According to r2SCAN+rVV10, ClF<sub>3</sub> adsorbed on Si(100)-(2×1) with one NH<sub>2</sub> and one H per dimer, all NH<sub>2</sub> on the same side of the row (molecular adsorbate, areal density 0.85 nm⁻²) (remark: at best metastable, as a reacted form is lower in r2SCAN+rVV10) has a surface deformation energy of 0.33 eV, an adsorbate distortion energy of 0.59 eV, an E<sub>int</sub> between the deformed adsorbate and surface of -2.13 eV, a non-local dispersion part of the adsorption energy of -0.22 eV, a ZPE change on adsorption of 0.00 eV and a largest harmonic wavenumber of the adsorbed species of 565 cm-1. At the HSE06 ΔSCF on r2SCAN geometries level, the nearest metal to an H on metal at an O vacancy holding one H (charge +1) in amorphous In-Zn oxide (In:Zn = 1:2) (remark: not checked against measurements; a learned potential made the glass; without the cell's charged background, about 0.2 eV higher per unit of positive charge; some sites include a lasting rearrangement of the glass) shows a Zn 2p BE shift vs. the defect-free film's Zn mean (average of 5 Zn sites) of 0.27 eV, a Zn 2p BE shift vs. the defect-free film's Zn mean (lowest of 5 Zn sites) of -0.04 eV and a Zn 2p chemical shift with respect to the average Zn 2p binding energy in the defect-free film, highest of 5 sites where that atom is zinc of 0.53 eV. At the r2SCAN meta-GGA level, w-AlN:Sc with Sc at 16.7% of cation sites (Al<sub>40</sub>Sc<sub>8</sub>N<sub>48</sub> SQS (one configuration), (0001) film strained biaxially by -1%, homogeneous +P to -P or reverse switching through the layered hexagonal structure) (remark: the same calculation in r2SCAN+rVV10 missed its lab check; real films switch at far lower fields) shows an intrinsic coercive field for forward switching, from the steepest slope of the energy path of 34.9 MV/cm and an intrinsic coercive field from the maximum slope of the switching path, backward of 34.9 MV/cm. At the r2SCAN-D4//ωB97X-D3(BJ) level, the gas-phase dissociation Ta(NtBu)(NH2)2 → Ta(NtBu)(NH2) + NH2 (remark: not checked against measurements) shows a BDE(0 K) of 4.55 eV. At the harmonic transition-state theory on optB88-vdW//rev-vdW-DF2 level, the reaction Ti(N(CH3)2)2Cl* → Ti(N(CH3)2)2* + Cl* on Al-terminated γ-TiAl(110) (remark: the same calculation in rev-vdW-DF2 missed its lab check on barriers) shows a log10(k<sub>f</sub>/s⁻¹) at 200 °C of 7.8, a log10(k<sub>f</sub>/s⁻¹) at 300 °C of 8.8, a log10(k<sub>f</sub>/s⁻¹) at 400 °C of 9.4 and a log10 of the site-normalized backward rate constant in s⁻¹ at unit coverages, 300 °C of 12.3. At the HISS level, a Re substitutional on Si (Re<sub>Si</sub>) in α-quartz SiO<sub>2</sub> (M<sub>tot</sub> = 1 μ_B at q = 0, M<sub>tot</sub> = 2 μ_B at q = -1, metastable state at q = -1) (remark: this method missed its lab check) shows a (0/-1) thermodynamic transition level above the valence band edge of 6.47 eV and a (0/-1) thermodynamic transition level below the conduction band edge of 2.50 eV. According to r2SCAN+rVV10, the reaction O-ZrCl3* + H2O → O-ZrCl2(OH)* + HCl (co-reactant's ligand exchange; following O-H* + ZrCl4 → O-ZrCl3* + HCl; the grafted Zr is bonded to one O and one OH of the surface) on amorphous InGaZnO<sub>4</sub> surface with an OH density of 6.9 nm⁻² (1.16 nm² simulation cell) (remark: one patch of a glass that a learned potential made; other bonds change too; the reference surface relaxed to a lower form) has a net charge of the reacting Zr atom from Bader analysis of the transition state of 2.57 e, a net charge of the reacting Cl atom from Bader analysis of the transition state of -0.45 e, a net charge of the reacting O atom from Bader analysis of the transition state of -1.24 e and a net charge of the reacting H atom from Bader analysis of the transition state of 0.41 e. At the r2SCAN meta-GGA level, polar orthorhombic (Pca21) ZrO2 with La on 6.25% of the cation sites and Nb on 6.25% of the cation sites (stress-free, one quasi-random Zr28La2Nb2O64 cell) (remark: not checked against measurements) shows an a-axis lattice parameter of 5.312 Å, a unit-cell parameter b of 5.108 Å and a c of 5.131 Å. According to RPBE//rev-vdW-DF2, the dissociation of adsorbed CH<sub>2</sub>N into adsorbed CH<sub>2</sub> and N on Si/Ti-terminated C54 TiSi<sub>2</sub>(131) (a < b < c setting) has an intrinsic activation energy of the surface step, from the adsorbed reactant of 1.41 eV. According to ωB97M-V//ωB97X-D3(BJ), the gas-phase dissociation BiF⁺ → Bi⁺ + F (remark: not checked against measurements; an atom's spin-orbit lowering may be too small) has an E<sub>diss</sub> at 0 K of 2.83 eV. At the PBE0-D3(BJ)/SMD//B3LYP-D4 with 12 explicit outer waters level, the solution equilibrium F^- + [AlF<sub>5</sub>(H<sub>2</sub>O)]^2- <=> [AlF<sub>6</sub>]^3- + H<sub>2</sub>O with water as the solvent (remark: the same calculation in ωB97M-V/SMD missed its lab check; the method's mean absolute error on like measurements is 2.2 log units) shows a log K for binding at 25 °C of -0.3. According to transition-state theory on HSE06-D3(BJ)//r2SCAN+rVV10, HfCl4 adsorbed on a full inhibitor layer of methanesulfonic acid (bound by MeSO3H + NH2* → CH3SO3* + NH3; 3.4 per nm²), less one molecule per cell, on a-Si<sub>3</sub>N<sub>4</sub> surface bearing 4.3 NH<sub>2</sub> groups and 4.3 NH groups per nm² (lateral cell area 1.16 nm², under 10 Pa of gas) (remark: not checked against measurements; a better pose may have been missed; one patch of a glass that a learned potential made; the slab has a lower form; with estimated vibrations) has a log10 θ<sub>eq</sub> of the intact molecule at 250 °C, neglecting reactions of -0.8. According to r2SCAN ΔSCF on HSE06 geometries, an In atom (bonded to 4 O at 2.12 to 2.36 Å and 1 Si at 2.65 Å; 1.9 Å from the defect's centre; 1.1 Å into the amorphous InGaZnO4 from the interface) at an O vacancy (charge 0; 0.4 Å into the amorphous SiO2 from the interface) in a stack of a-SiO<sub>2</sub>/a-InGaZnO<sub>4</sub> stack (model 2) (remark: atoms' shifts narrowly missed their lab check; one small model of the interface; includes a wider rearrangement of the stack) has an In 3d XPS peak shift toward higher binding energy from the average position inside the amorphous InGaZnO<sub>4</sub> before the defect is introduced of -0.02 eV. At the r2SCAN + Landauer transport level, Cl at the Σ5 (310)[001] symmetric tilt grain boundary of Cu (fcc) (taking the place of copper atoms, 4.95 solute atoms per square nanometre) (remark: this method missed its lab check on pure metals' clean boundaries; the solute changed the boundary's structure) shows a segregation-induced change in GB specific resistance of 0.733 fΩ m², a RA product of 0.886 fΩ m², a ⟨R⟩, average electron reflection probability of 50.3 % and a Landauer G/A of 0.5683 ×10¹⁵ S/m². At the ωB97M-V//ωB97X-D3(BJ) level, gaseous TeBr3⁻ (anion of: tellurium tribromide) shows a spin degeneracy of the electronic ground state of 1. According to PBEsol on rescaled r2SCAN geometries, an additional N atom in a-Ti<sub>42</sub>Si<sub>8</sub>N<sub>50</sub> (average over simulation cells, zero-point energy not included) (remark: not checked against measurements; the glass itself settled at a site, which makes this unsure; a most stable site has a host atom moved to another place, and a lower one may have been missed; exchange with the host's own atoms wasn't searched, and may be easier; for H in metallic glasses such barriers are mostly above the measured ones; a learned potential made the glass) has an activation energy of the diffusion coefficient of 3.10 eV.